First-principles data

Q: What does DFT-r2SCAN give for TaNb2Ge6 (C222, no. 21)?
A: The absorption of a small sphere in water (400 to 700 nm) is 7.5 μm²/μm³ and the absorption of a small sphere in water (700 to 1350 nm) is 3.4 μm²/μm³.

Q: What does r2SCAN+rVV10 give for Na2PdCl5 (Cmcm, no. 63)?
A: The absorption of a small sphere in water (400 to 700 nm) is 13 μm²/μm³ and the absorption of a small sphere in water (700 to 1350 nm) is 20 μm²/μm³.

Task: estimate the DFT-r2SCAN result for BaMgRhGa2 (P4/mmm, no. 123).
Answer: absorption of a small sphere in water (400 to 700 nm) 12 μm²/μm³ and absorption of a small sphere in water (700 to 1350 nm) 4.6 μm²/μm³

Q: What does DFT-r2SCAN give for Ca2Pd3AgSb4 (P-4m2, no. 115)?
A: The absorption of a small sphere in water (400 to 700 nm) is 24 μm²/μm³ and the absorption of a small sphere in water (700 to 1350 nm) is 6.6 μm²/μm³.

Q: What does DFT-r2SCAN give for SrCaPt10 (Pmmm)?
A: The absorption of a small sphere in water (400 to 700 nm) is 16 μm²/μm³ and the absorption of a small sphere in water (700 to 1350 nm) is 3.9 μm²/μm³.

Task: estimate the DFT-r2SCAN result for Ni2PdP (Cmcm, no. 63).
Answer: absorption of a small sphere in water (400 to 700 nm) 19 μm²/μm³ and absorption of a small sphere in water (700 to 1350 nm) 5.1 μm²/μm³

Q: What does DFT-r2SCAN give for CaRhPtGa2 (I-4m2, no. 119)?
A: The absorption of a small sphere in water (400 to 700 nm) is 21 μm²/μm³ and the absorption of a small sphere in water (700 to 1350 nm) is 6.4 μm²/μm³.

Q: What does r2SCAN+rVV10 give for TaMo2Se6 (C2/m, no. 12)?
A: The absorption of a small sphere in water (400 to 700 nm) is 8.7 μm²/μm³ and the absorption of a small sphere in water (700 to 1350 nm) is 4.6 μm²/μm³.

Q: What does DFT-r2SCAN give for Sr5Cd4In (P4/mmm, no. 123)?
A: The absorption of a small sphere in water (400 to 700 nm) is 37 μm²/μm³ and the absorption of a small sphere in water (700 to 1350 nm) is 8.6 μm²/μm³.

Task: estimate the DFT-r2SCAN result for Mg4Pt15Zn (P4/mmm, no. 123).
Answer: absorption of a small sphere in water (400 to 700 nm) 14 μm²/μm³ and absorption of a small sphere in water (700 to 1350 nm) 3.8 μm²/μm³

Q: What does DFT-r2SCAN give for Hf2ZrTiN (P4/mmm, no. 123)?
A: The absorption of a small sphere in water (400 to 700 nm) is 16 μm²/μm³ and the absorption of a small sphere in water (700 to 1350 nm) is 5.6 μm²/μm³.

Task: estimate the DFT-r2SCAN result for Sr3Ni2As4 (C2/m).
Answer: absorption of a small sphere in water (400 to 700 nm) 17 μm²/μm³ and absorption of a small sphere in water (700 to 1350 nm) 4.2 μm²/μm³